Simulation summary

* CuCd2O3 in Immm, start: HSE06: DFT (HSE06) band gap of the HSE06 run from which G0W0 starts 1.19 eV
* HgNiO2 in R-3m, start: HSE06: DFT (HSE06) band gap of the HSE06 run from which G0W0 starts 2.14 eV
* FeV(BO3)2 in P2/c, no. 13: DFT (HSE06) band gap of the HSE06 run from which G0W0 starts 2.50 eV
* ScMoO2 in C2/c, no. 15: DFT (HSE06) band gap of the HSE06 run from which G0W0 starts 0.29 eV
* LaMnAsTe in Pmmn, start: HSE06: DFT (HSE06) band gap of the HSE06 run from which G0W0 starts 0.74 eV
* Ag2RhCO2F6 in P-1, no. 2, start: HSE06: DFT (HSE06) band gap of the HSE06 run from which G0W0 starts 1.90 eV
* NiTeO4 in P21/c, no. 14, start: HSE06: DFT (HSE06) band gap of the HSE06 run from which G0W0 starts 2.67 eV
* Ag3Mn(NO3)F6 in P1, no. 1, start: HSE06: DFT (HSE06) band gap of the HSE06 run from which G0W0 starts 2.77 eV